Computed values

rev-vdW-DF2 gives atomic Cl adsorbed on Si-terminated MnP-type RhSi(011) (axes b < a < c) a shortest bond from adsorbate Cl to surface Si of 2.10 Å.
r2SCAN+rVV10 gives bare 4H-SiC(11-20) with adsorbed AlCl₃ (coverage 0.93 per nm², intact) a shortest bond from adsorbate Cl to surface Si of 2.27 Å, a shortest bond from adsorbate Al to surface C of 1.95 Å and a largest change in Al-Cl bond length on adsorption of 0.175 Å.